compound & case & functional & remark & result \\
\hline
amorphous Ga-Zn-O with Ga:Zn = 1:2 & O atom (of a hydroxyl; neighbours Zn at 2.02 Å (which has 4 O), Zn at 2.05 Å (5 O); H at 0.971 Å; 0.97 Å from the defect) at an O vacancy holding two H (charge +2; as one H on metal and a hydroxyl; the missing O was bonded to 1 Ga and 3 Zn; nearest metals Ga at 1.9 Å, Zn at 1.9 Å, Zn at 2.1 Å, Zn at 2.8 Å and Zn at 3.3 Å) & HSE06 ΔSCF on r2SCAN geometries & a learned potential made the glass; without the cell's charged background, about 0.2 eV higher per unit of positive charge & XPS chemical shift ΔEb of the O 1s level relative to its mean in the defect-free film 0.81 eV \\
amorphous HfO2 between TaN(001) electrodes & O atom (bonded to 3 Hf at 1.99 to 2.52 Å; 4.1 Å into the amorphous HfO2 from the electrode's outer plane) in a stack & LAK ΔSCF on r2SCAN geometries & atoms' shifts narrowly missed their lab check; one small model of the interface; the shift's zero is unsure by a few tenths of an eV & O 1s peak shift toward higher binding energy from the average position in a-HfO2 at 3 to 5.5 Å from the metal surface -0.26 eV \\
amorphous SiO2 on rutile SnO2(101) & O atom (bonded to 3 Sn at 2.04 to 2.11 Å; 5.7 Å into the rutile SnO2 from the interface) in a stack & PBEsol ΔSCF on HSE06 geometries & atoms' shifts narrowly missed their lab check; one small model of the interface & core-level O 1s binding-energy shift (relative to the mean line inside the rutile SnO2) -0.19 eV; initial-state part of the O 1s shift (relative to the mean line inside the rutile SnO2) -0.18 eV; final-state (screening) part of the O 1s shift (relative to the mean line inside the rutile SnO2) -0.01 eV \\
bare (010) surface of NiSi (space group Pnma, b < a and b < c) & O atom (bonded to 2 Si of the surface) of reacted RuO4 (split into O3Ru (on Ni and Si) and O (on Si)), θ = 0.89 nm⁻² & RPBE ΔSCF on r2SCAN+rVV10 geometries & not checked against measurements; the thin slab distorts; the surface is metastable, as it has a lower form; other products may be lower & O 1s CLS vs. Ru-bonded O in gas-phase RuO4 (WF of the adsorbate-free surface added) -4.07 eV \\
W(110)/a-Al2O3/W(110) (+6.2 O/nm²) & O atom (bonded to 1 Al at 1.81 Å and 3 W at 2.03 to 2.15 Å; 3.0 Å from the defect's centre; 1.1 Å outside the electrode's outer plane) at Cl on O's site (1.8 Å into the amorphous Al2O3 from the electrode's outer plane) in a stack & r2SCAN ΔSCF & atoms' shifts narrowly missed their lab check; one small model of the interface; the stack has a lower, rebuilt form; includes a wider rearrangement of the stack; atoms move off their sites; the shift's zero is unsure by a few tenths of an eV & O 1s CLS vs. the mean BE 3–5.5 Å from the metal in defect-free a-Al2O3 -0.53 eV \\
all-amorphous HfO2-on-Al2O3 stack & O atom (bonded to 2 Al at 1.85 to 1.91 Å and 2 Hf at 2.16 to 2.24 Å; 0.2 Å into the amorphous HfO2 from the interface) in a stack & r2SCAN ΔSCF on HSE06 geometries & atoms' shifts narrowly missed their lab check; one small model of the interface & O 1s CLS vs. mean BE inside a-HfO2 1.33 eV \\
amorphous In-Ga-Zn oxide (In:Ga:Zn = 4:2:3) & O atom (of a hydroxyl; neighbours Zn at 2.03 Å (which has 4 O), Zn at 2.05 Å (5 O), In at 2.26 Å (5 O); H at 0.979 Å; 0.98 Å from the defect) at interstitial H (charge +1; as a hydroxyl; nearest metals Zn at 2.3 Å, Zn at 2.4 Å, Zn at 2.4 Å, In at 2.5 Å and Ga at 3.0 Å) & r2SCAN ΔSCF & a learned potential made the glass; without the cell's charged background, about 0.2 eV higher per unit of positive charge & XPS chemical shift ΔEb of the O 1s level relative to its mean in the defect-free film 1.59 eV \\
sapphire (aluminium oxide) & missing aluminum atom adjacent to a carbon-on-aluminum substitution, charge -2, atom: O with 3 Al at 1.76 to 1.85 Å, 2.0 Å from the defect & r2SCAN ΔSCF & such values missed their lab check & O 1s core-level shift (CLS) referenced to the ideal bulk crystal -1.92 eV; initial-state component of the oxygen 1s XPS chemical shift, referenced to the defect-free host -2.09 eV; final-state term of the O 1s CLS (referenced to the defect-free bulk) 0.17 eV \\
amorphous In-Ga-Zn oxide (In:Ga:Zn = 1:3:6) & O atom (neighbours Ga at 1.87 Å (which has 4 O), Zn at 2.07 Å (4 O), Zn at 2.07 Å (4 O), In at 2.24 Å (5 O)), defect-free, quenched sample 3 & HSE06 ΔSCF on r2SCAN geometries & not checked against measurements; a learned potential made the glass & XPS chemical shift ΔEb of the O 1s level relative to its mean in the defect-free film 0.13 eV \\
amorphous 2:1:1 indium-gallium-zinc oxide & O atom (neighbours Ga at 1.83 Å (which has 4 O), Zn at 2.01 Å (4 O), In at 2.16 Å (6 O), In at 2.51 Å (6 O); 3.5 Å from the defect) at an O vacancy holding one H (charge -1; as H on metal; the missing O was bonded to 3 In and 1 Zn; nearest metals In at 2.0 Å, In at 2.1 Å, Zn at 2.3 Å, In at 2.5 Å and Zn at 3.3 Å) & LAK ΔSCF on r2SCAN geometries & not checked against measurements; a learned potential made the glass; it may ionize in a larger cell; metals trap two of the electrons, and in HSE06 such forms are almost never as stable as charge +1; includes a lasting rearrangement of the glass; without the cell's charged background, about 0.2 eV higher per unit of positive charge & XPS chemical shift ΔEb of the O 1s level relative to its mean in the defect-free film 0.38 eV \\
amorphous InGaZnO4 & O atom (of a hydroxyl; neighbours Ga at 2.02 Å (which has 5 O), In at 2.28 Å (6 O), In at 2.33 Å (5 O); H at 0.983 Å; 0.98 Å from the defect) at interstitial H (charge +1; as a hydroxyl; nearest metals In at 2.5 Å, In at 2.7 Å, In at 2.7 Å, Ga at 2.7 Å and Ga at 2.8 Å) & r2SCAN ΔSCF & a learned potential made the glass; without the cell's charged background, about 0.2 eV higher per unit of positive charge & XPS chemical shift ΔEb of the O 1s level relative to its mean in the defect-free film 1.57 eV \\
Si(100)-(2×1) with two H atoms per dimer, one at each end & O atom (in CO; bonded to C) of reacted CO (inserted into a surface Si-Si bond), θ = 0.85 nm⁻² & PBEsol ΔSCF on r2SCAN+rVV10 geometries & not checked against measurements; other products may be lower; less sure, as electrons probably drifted into a level that the hole pulls down & O 1s XPS chemical shift referenced to the O atom bonded to C in the free CO molecule -7.15 eV \\
amorphous 3:1:2 indium-gallium-zinc oxide & O atom (of a hydroxyl; neighbours In at 2.29 Å (which has 6 O), In at 2.32 Å (5 O), In at 2.37 Å (4 O); H at 0.977 Å; 0.98 Å from the defect) at interstitial H (charge -1; as a hydroxyl; nearest metals In at 2.7 Å, In at 2.8 Å, In at 2.8 Å, Ga at 2.9 Å and Zn at 3.3 Å) & LAK ΔSCF on r2SCAN geometries & a learned potential made the glass; it may ionize in a larger cell; metals trap two of the electrons, and in HSE06 such forms are almost never as stable as charge +1; without the cell's charged background, about 0.2 eV higher per unit of positive charge & XPS chemical shift ΔEb of the O 1s level relative to its mean in the defect-free film 1.63 eV \\
all-amorphous HfO2-on-InGaZnO4 stack & O atom (bonded to 1 H at 0.99 Å and 3 Hf at 2.13 to 2.67 Å; bonded to the added H; 2.6 Å into the amorphous HfO2 from the interface) at interstitial H (charge +1; 1.7 Å into the amorphous HfO2 from the interface) in a stack & HSE06 ΔSCF & atoms' shifts narrowly missed their lab check; one small model of the interface; the band offset between the layers probably has the wrong sign & O 1s XPS peak shift toward higher binding energy from the average position inside the amorphous InGaZnO4 before the defect is introduced 0.96 eV \\
amorphous HfO2 film with TiN(001) top and bottom electrodes & O atom (bonded to 4 Hf at 2.16 to 2.37 Å; 4.4 Å into the amorphous HfO2 from the electrode's outer plane) in a stack & PBEsol ΔSCF on r2SCAN geometries & atoms' shifts narrowly missed their lab check; one small model of the interface; the stack has a lower, rebuilt form; the shift's zero is unsure by a few tenths of an eV & O 1s peak shift toward higher binding energy from the average position in a-HfO2 at 3 to 5.5 Å from the metal surface 0.37 eV; initial-state term of ΔEB(O 1s) relative to the mean EB at 3–5.5 Å from the metal in the a-HfO2 0.40 eV; final-state term of ΔEB(O 1s) relative to the mean line 3–5.5 Å from the metal in a-HfO2 -0.03 eV \\
all-amorphous Al2O3-on-In3GaZn2O8 stack & O atom (bonded to 1 Zn at 1.93 Å and 2 In at 2.02 to 2.10 Å; 6.3 Å into the amorphous In3GaZn2O8 from the interface) in a stack & HSE06 ΔSCF & atoms' shifts narrowly missed their lab check; one small model of the interface & O 1s CLS vs. mean BE inside a-In3GaZn2O8 -0.43 eV \\